DFT results

Calculations on the reaction AsH3(g) → AsH2* + H* (dissociative adsorption) at the two atoms of one dimer (bare As and bare As) on clean GaAs(001)-β2(2×4) (the dimer is a top one, 2.55 nm² cell) with transition-state theory on HSE06-D3(BJ)//r²SCAN+rVV10 (remark: r2SCAN+rVV10 missed its lab check on barriers; a higher saddle may lie on the way; the adsorbed state is at another site) yield a log10 of the rate constant of crossing the barrier in s⁻¹ (from the adsorbed state, 400 °C) of -4.7, a log10 of the rate constant of crossing the barrier in s⁻¹ (from the adsorbed state, 550 °C) of -1.4 and a log10 of the rate constant of crossing the barrier in s⁻¹ (from the adsorbed state, 700 °C) of 0.9.
With scalar-relativistic r²SCAN, we obtain for a single gas-phase pair of neutral La and Os atoms (sign convention: + for a positive Os end, state: lowest found) a dipole moment (0.4 Å apart) of -4.46 D, a dipole moment (0.45 Å apart) of -4.12 D, a dipole moment (0.5 Å apart) of -2.22 D, a dipole moment (0.6 Å apart) of -3.02 D, a dipole moment (0.7 Å apart) of -4.59 D and a dipole moment (0.8 Å apart) of 0.09 D.
Calculations on the reaction RhO(Cp)* → Rh(Cp)* + O* on Rh(211) with r²SCAN+rVV10//rev-vdW-DF2 (remark: the same calculation in rev-vdW-DF2 missed its lab check; a bond is so stretched that an adsorbate may be little more than its pieces; the barrier may be far too high, as the path may not begin at the reactant's lowest pose; the slab's lower magnetic state isn't used) yield an activation barrier from the adsorbed reactant of 0.60 eV.
Calculations on an excess oxygen atom in a-WSi2 (in one cell, at the highest saddle of the easiest endless path, with nearby atoms Si 1.63, W 2.09, Si 2.14 Å away, without zero-point energy) with RPBE on rescaled r²SCAN geometries (remark: not checked against measurements; for H in metallic glasses such barriers are mostly above the measured ones; a learned potential made the glass) yield an activation energy of permeation (per atom, from triplet O2 gas) of -0.23 eV and an activation energy of diffusion of 2.13 eV.
Calculations on GaV2C (P63/mmc) (r2SCAN-relaxed structure) with LAK yield a ballistic conductance per area (across the (0001) plane) of 0.419 ×10¹⁵ S/m², a ballistic conductance per area (across the (10-10) plane) of 0.708 ×10¹⁵ S/m², a ballistic conductance per area (across the (11-20) plane) of 0.701 ×10¹⁵ S/m² and a ballistic conductance per area (across the (10-11) plane) of 0.703 ×10¹⁵ S/m².
With B2GP-PLYP-D3(BJ)//ωB97X-D3(BJ), we obtain for the gas-phase dissociative electron attachment e⁻ + SiH2(OtBu) → SiH2 + OtBu⁻ (remark: not checked against measurements) a thermochemical threshold energy at 0 K of 2.06 eV.
Calculations on a Si dangling bond (backed by two Si and one O) near the interface of SiO2 on Si(001) (model 3) (0.8 Å from interface 2 on the Si side) with HISS (remark: one site in one model; the same calculation in HSE06 failed its lab check) yield an effective correlation energy U (charge 0) of 1.04 eV.
Calculations on an O vacancy in amorphous In-Zn oxide (In:Zn = 2:1) (mean over 8 sites with 3 In around the O site) with HSE06 hybrid DFT (remark: a learned potential made the glass; not checked against measurements) yield a lowest single-hop barrier (charge +2, the vacancy moves) of 0.63 eV.
With r2SCAN meta-GGA, we obtain for an O atom (neighbours Ga at 1.86 Å (which has 4 O), Ga at 1.88 Å (3 O), Zn at 2.12 Å (4 O), Ga at 2.19 Å (5 O); 3.27 Å from the defect) at an O vacancy (charge +1; the missing O was bonded to 1 In and 3 Ga; nearest metals Ga at 1.8 Å, Ga at 2.1 Å, Ga at 2.5 Å, In at 2.5 Å and Ga at 3.2 Å) in amorphous oxide with a metal composition of In:Ga:Zn = 1:4:1 (remark: a learned potential made the glass; this form is never the stable one in HSE06) a net s spin on the atom (in its PAW sphere) of 0.004 electrons and a net p spin on the atom (in its PAW sphere) of 0.041 electrons.
With HISS, we obtain for interstitial F in monoclinic ZrO2 (P21/c) (net spin 1 μB at charge 0 and 0 μB at charge -1, in a metastable form at charge -1) (remark: such values missed their lab check) a relaxation energy (charge 0, from the geometry of charge -1) of 1.72 eV, a Huang Rhys factor (charge 0, from the geometry of charge -1) of 48, an effective phonon energy (charge 0, along the 0/-1 configuration coordinate) of 32 meV, a relaxation energy (charge -1, from the geometry of charge 0) of 1.95 eV, a Huang Rhys factor (charge -1, from the geometry of charge 0) of 50 and an effective phonon energy (charge -1, along the 0/-1 configuration coordinate) of 36 meV.
With r²SCAN (VASP), we obtain for Se on Al's site at the intrinsic stacking fault on (111) in Al (Fm-3m) (relative to its site in the bulk) (remark: not checked against measurements; a lower structure may be missing) a site energy (1.2 Å from the fault's middle, in hexagonal stacking) of -0.148 eV, a site energy (3.5 Å from the fault's middle, in cubic stacking) of -0.036 eV, a site energy (5.8 Å from the fault's middle, in cubic stacking) of -0.022 eV and a site energy (10.4 Å from the fault's middle, in cubic stacking) of 0.020 eV.
Calculations on a surface Ti atom (bonded to 5 N, and to C of the adsorbate; 0.1 Å below the adsorbate-free surface's top heavy atom) beside reacted SiMe3Cl (split into C3H9Si (on N and Ti) and Cl (on Ti)) on bare TiN(100) (coverage 0.86 per nm²) with RPBE ΔSCF on r²SCAN+rVV10 geometries (remark: its lab check passed, but had no case like this; other products may be lower) yield a core-level Ti 2p3/2 binding-energy shift (relative to the substrate's own line) of -0.04 eV.
Calculations on a Zn atom (bonded to 4 O; 3.75 Å from the defect) at interstitial H (charge +1; as a hydroxyl; nearest metals Zn at 2.1 Å, Zn at 2.4 Å, In at 2.6 Å, In at 2.7 Å and Zn at 2.7 Å) in a-In-Zn-O (cation ratio In:Zn = 1:3) with r2SCAN meta-GGA (remark: not checked against measurements; a learned potential made the glass; includes a lasting rearrangement of the glass; without the cell's charged background, about 0.2 eV higher per unit of positive charge; with the core hole its sign may differ) yield an initial-state Zn 1s binding-energy shift (relative to its element's mean in the defect-free film) of -0.15 eV and an initial-state Zn 1s binding-energy shift (relative to the same atom without the defect) of 0.22 eV.
With RPBE ΔSCF on r²SCAN+rVV10 geometries, we obtain for a surface Ir atom (bonded to 9 Ir, and to Ga of the adsorbate; level with the adsorbate-free surface's top heavy atom; one of 2 alike) beside reacted GaCl3 (split into Cl2Ga (on Ir) and Cl (on Ir)) on adsorbate-free Ir(111) (coverage = 0.98/nm2) (remark: its lab check passed, but had no case like this; other products may be lower) a core-level Ir 4f7/2 binding energy (from the Fermi level, calibrated to one measured line) of 60.26 eV and a core-level Ir 4f7/2 binding-energy shift (relative to the substrate's own line) of -0.55 eV.
With rev-vdW-DF2 with HSE06 band edges, we obtain for a silver atom occupying an indium lattice site in GaInZnO4 (R3m) (Δμi = 0 for all elements, relative to the elemental phases) (remark: not checked against measurements) a formation energy with Fermi level in mid gap of 4.71 eV and a most stable charge with Fermi level in mid gap of 0.00 e.
Calculations on an orthorhombic (Pca2_1) Hf0.5Zr0.5O2(001) ferroelectric capacitor with Mo(110) electrodes at zero bias (8 cation planes thick, ordered alloy, bcc Mo strained to fit the film, abrupt single-domain model, polarization counted from cubic fluorite, with 1/2 N added for each outermost cation at its top interface, polarized toward the top interface, at the interface that the polarization points toward) with r²SCAN+rVV10 (remark: not checked against measurements) yield a distance from the film's outermost cations to the electrode's first plane of 2.70 Å, a buckling of the electrode's first plane of 0.66 Å, a Bader charge of the nearer half of the electrode of 4.19 e/nm², a mean Bader charge of the film's outermost N of -1.44 e, a mean Bader charge of the film's outermost O of -1.27 e and a greatest height of the film's N beyond its outermost cations of 1.51 Å.
Calculations on aqueous [Ni(C5H7O2)(H2O)4]⁺ (octahedral, triplet, ligand bound by 2 carbonyl O; ligand, in any protonation state: acetylacetonate) with B3LYP-D4/C-PCM with 12 explicit outer waters yield a mean bond length from Ni to the ligand's carbonyl O of 2.032 Å, a mean bond length from Ni to water of 2.123 Å, a number of hydrogen bonds donated to the outer waters of 8 and a number of hydrogen bonds accepted from the outer waters of 6.
With HSE06 + Boltzmann transport with a constant mean free path, we obtain for GaCuHf (P63/mmc) (r2SCAN-relaxed structure) (remark: the same calculation in r2SCAN missed its lab check; the lattice has imaginary phonons at 295 K in one or more functionals) an apparent carrier density from the size of the mean Hall coefficient at 295 K of 2.72 ×10²² cm⁻³ and a Hall mobility at 295 K per nm of mean free path of 2.01 cm²/(V s).
Calculations on the reaction CH3C(CH2)CH3* → CH3C(CH2)CH2* + H* on CsCl-type RuSi(110) with non-spin-polarized r²SCAN+rVV10//rev-vdW-DF2 in VASP (remark: the same calculation in rev-vdW-DF2 missed its lab check; these minima needn't be the lowest) yield a forward barrier from the local minimum just before the transition state of 0.874 eV and a reverse barrier from the local minimum just after the transition state of 0.228 eV.
Calculations on a vacancy of N next to interstitial H in wurtzite AlN (P63mc) (in its lowest form at each charge) with HSE06 hybrid DFT (remark: not checked against measurements) yield a lowest principal value of the elastic dipole (positive if it expands the crystal) (charge -2, Fermi level at the valence band top) of -2.4 eV, a middle principal value of the elastic dipole (positive if it expands the crystal) (charge -2, Fermi level at the valence band top) of 8.8 eV and a highest principal value of the elastic dipole (positive if it expands the crystal) (charge -2, Fermi level at the valence band top) of 12.5 eV.
Calculations on a chlorine interstitial defect in cubic AlSb with r²SCAN+rVV10 yield a distance from the Cl atom to its nearest neighbour, Al (charge +1) of 2.19 Å.
Calculations on the oxidative addition PtCl2(CO)(g) + H2O(g) → PtH(OH)Cl2(CO)(g) with ωB97X-D3(BJ) yield a reaction entropy at 298 K and 1 bar of -146.5 J/(mol K) and a zero-point contribution to the reaction enthalpy of 4.3 kJ/mol.
With PBEsol on HSE06 geometries, we obtain for a manganese atom occupying a silicon lattice site in beta-Si3N4 (charge -1, spin 2, about Cs symmetry, nucleus: Si with 4 N at 1.70 to 1.74 Å, 2.99 Å from the atom with the most spin) (remark: the isotropic part lacks core polarization) an isotropic ²⁹Si hyperfine coupling a of -6.32 MHz and an axial ²⁹Si hyperfine coupling b (A∥ = a + 2b) of -0.77 MHz.
Calculations on Si in place of Zr at the 180° domain wall on (100) in polar orthorhombic (Pca21) ZrO2 (with the tetragonal pattern kept and the polar layers in register, charge 0, defect at (0, 0, 0) of the non-polar parent's cell, one defect per 51 Å² of wall, wall moving with oxygen staying in its cation tetrahedron) with LDA on r²SCAN+rVV10 geometries (remark: not checked against measurements; depends on the cell's width) yield a barrier for the same area of wall without the defect of 0.186 eV.
Calculations on the reaction O-Mo(NtBu)2(NMe2)* + H → O-Mo(NtBu)2* + HNMe2 (ligand's removal by a hydrogen atom; following O-H* + Mo(NtBu)2(NMe2)2 → O-Mo(NtBu)2(NMe2)* + HNMe2; the grafted Mo is bonded to one O of the surface) on hydroxylated (101) surface of α-cristobalite SiO2, 4.9 OH nm⁻², all single silanols (1.63 nm² simulation cell) with r²SCAN+rVV10 yield a H-N distance at the transition state (a bond that the reaction forms) of 1.46 Å, a Mo-N distance at the transition state (a bond that the reaction breaks) of 2.16 Å and a lower bound on the transition state's imaginary frequency of 1244 cm-1.
With B2GP-PLYP-D3(BJ)//ωB97X-D3(BJ), we obtain for the gas-phase ion-pair formation e⁻ + GeH3(vinyl) → GeH2(vinyl)⁺ + H⁻ + e⁻ (remark: not checked against measurements) a thermochemical threshold energy at 0 K of 10.00 eV.
With RPBE//r²SCAN+rVV10, we obtain for an inhibitor layer of hexanethiol (bound by HexSH → C6H13S* + ½ H2) on clean copper (111) surface (1.48 nm² periodic slab model) (remark: r2SCAN+rVV10 missed its lab check on layers' densities and losses) a saturation coverage (until sites run out or further molecules gain over 1.3 eV less than the first) of 6.1 molecules per nm².
Calculations on a single gas-phase pair of neutral C and Pt atoms (sign convention: + for a positive Pt end, state: lowest found) with scalar-relativistic r²SCAN yield a dipole moment (0.2 Å apart) of -0.62 D, a dipole moment (0.25 Å apart) of -1.01 D, a dipole moment (0.3 Å apart) of -1.40 D, a dipole moment (0.35 Å apart) of -1.15 D, a dipole moment (0.4 Å apart) of -0.78 D and a dipole moment (0.45 Å apart) of -0.60 D.
Calculations on the reaction MoCl5 → MoCl4* + Cl* at a full inhibitor layer of ethanol (bound by EtOH + OH* → C2H5O* + H2O; 5.4 per nm²) on amorphous Al2O3 with 7.2 OH/nm² (1.11 nm² periodic slab model) with HSE06-D3(BJ)//r²SCAN+rVV10 (remark: not checked against measurements; one patch of a glass that a learned potential made; the slab has a lower form) yield a reaction energy (from the separated reactants to the adsorbed products) of 0.06 eV.
Calculations on interstitial boron diffusion in Co (P63/mmc) (ferromagnetic phase, highest saddle-point configuration of the 3D diffusion pathway, 3 Co in the first shell of B) with RPBE yield a vibrational energy ħω of B in the fixed host (lower of two modes across the path) of 86 meV and a vibrational energy ħω of B in the fixed host (higher of two modes across the path) of 86 meV.
Calculations on dissociative electron capture by gaseous GeCl3(OCH2CF3) to give GeCl2(OCH2CF3)⁻ and atomic chlorine with r²SCAN-D4//ωB97X-D3(BJ) (remark: not checked against measurements) yield a thermochemical threshold energy at 0 K of -0.06 eV.
Calculations on an orthorhombic (Pca2_1) Hf0.5Zr0.5O2(001) ferroelectric capacitor with V(110) electrodes at zero bias (single-domain cation-ordered film of 8 cation layers, sharp interfaces, bcc V electrodes strained to the film lattice, P relative to cubic fluorite) with RPBE on r²SCAN+rVV10 geometries (remark: not checked against measurements) yield an out-of-plane electric field in the film (negative if it opposes the polarization) of -2.5 MV/cm.